Computed values

Compound & Space group & Method & Remark & Formation energy referenced to the I4/mmm phases of Ba4Au2O and Sr4Au2O [meV atom⁻¹] \\
\hline
orthorhombic Au2Sr3BaO & Immm & MACE-MPA-0 (machine-learned potential) & doubtful: the cell and its end members may not have kept one structure & 42.37 \\